Calculated properties

Crystal	System	Functional	Remark	Result	experiment
cubic MgPd(111) deposited on MAX-phase Zr2InN(0001)	-	r²SCAN+rVV10	-	work of separation 3.55 J/m²; shortest distance across 2.58 Å; contact potential -0.11 eV	-
triclinic HfZrO4(101) [baddeleyite (-101)] deposited on monoclinic GeS2(001)	-	r²SCAN+rVV10	-	work of separation 0.34 J/m²; shortest distance across 1.87 Å; interface dipole -0.37 eV	-
Bi(0001) deposited on TiO2(001) (anatase structure)	-	r²SCAN+rVV10	this method failed a lab check: a work of adhesion's change between two substrates	work of separation 0.39 J/m²; work of adhesion (at most twice the metal's surface energy) 0.39 J/m²	-
Lu3Si5/O-terminated diamond(111)	-	r²SCAN with HSE06 band edges	this method failed its lab check	electron barrier 4.28 eV; hole barrier 1.02 eV	-
AlGaAs (6.25% Al)/GaAsP (75% P) interface (substrate: GaAs(001))	-	HSE06+SOC	-	electron barrier from the first layer into the second 0.117 eV; hole barrier from the first layer into the second 0.159 eV; calculated first layer's gap 1.373 eV; calculated second layer's gap 1.650 eV	-
Zn substituting for Ga at the HfN(111)/GaN(0001) interface	2.85×10¹⁴ cm⁻²	hybrid DFT (HSE06)	another sort of site lies lower; a lone dopant may differ; an idealized interface; the same calculation in r2SCAN failed its lab check on Si and Ge	shift of the electron barrier (doped less clean) 1.21 eV	-
tetragonal Ta2Ni(110) deposited on orthorhombic Si2CN4(100)	-	r²SCAN+rVV10	-	shortest distance across 2.06 Å; interface dipole -1.07 eV	-
Pnma SrSnO3(010) on P42/nmc HfO2(001)	-	r²SCAN+rVV10 with HSE06 band edges	-	valence offset (film less substrate) 1.21 eV; conduction offset (film less substrate) -1.52 eV	-
LaAl0.75Ga0.25O3/PbTiO3 on LaAl0.75Ga0.25O3(001)	-	a dielectric-dependent hybrid+SOC	-	hole barrier from the first layer into the second -1.529 eV; calculated first layer's gap 5.932 eV; calculated second layer's gap 2.160 eV	-
trigonal Ta2C(0001) deposited on hexagonal MoTe2(0001)	-	r²SCAN+rVV10	-	shortest distance across 2.84 Å; interface dipole 0.72 eV	-
Ni(111) on SiO2(110) (rutile structure)	-	r²SCAN+rVV10	this method failed a lab check: a work of adhesion's change between two substrates	work of separation 1.12 J/m²; work of adhesion (at most twice the metal's surface energy) 1.12 J/m²; contact angle 123 degrees	Ni on SiO2: work of adhesion 1.02 J/m² (liquid metal, sessile drop)
hexagonal CrSb(10-11) deposited on cubic ZnSe2(100)	-	r²SCAN+rVV10	this method failed a lab check: work of separation	work of separation 1.83 J/m²	-
VN(100) contact to 1L SnO	-	r²SCAN+rVV10 with HSE06 band edges	this method failed a lab check: a barrier's change between two contacts, against spectra	electron barrier 1.417 eV; hole barrier 2.572 eV	-
PbHfO3/PbZr0.75Sn0.25O3 interface (substrate: PbZr0.75Sn0.25O3(001))	-	a dielectric-dependent hybrid+SOC	this method failed a lab check: barrier for electrons	electron barrier from the first layer into the second 0.119 eV	-
In0.5Al0.5As0.5625P0.4375/InP interface (substrate: InP(001))	-	HSE06+SOC	-	electron barrier from the first layer into the second -0.405 eV; hole barrier from the first layer into the second 0.068 eV; calculated first layer's gap 1.721 eV; calculated second layer's gap 1.384 eV	-
largely disordered NiTi/a-ZrO2, with 2 O/nm² at the interface	-	DFT (r2SCAN)	a learned potential made the glass; this method failed its lab check	effective work function 3.749 eV	-